Calculated properties

single O vacancy near where noncrystalline Al2O3 meets the (11-20) face of ZnO, ZnO side of interface 1, depth 3.8 Å, 4 Zn first neighbours by DFT (r2SCAN) (remark: one site in one model; the same calculation in HSE06 missed its lab check) -> transition level above valence band of ZnO (+2/0) 0.73 eV